First-principles data

Crystal & Symmetry & System & Theory & Density of states within about 0.2 eV of the Fermi level [states/eV per atom] & Mean Fermi velocity [10⁵ m/s] \\
\hline
Ir1 Nb1 & P4/mmm, no. 123 & +1.6% (110) biaxial strain & r2SCAN+SOC & 0.823 & 5.997 \\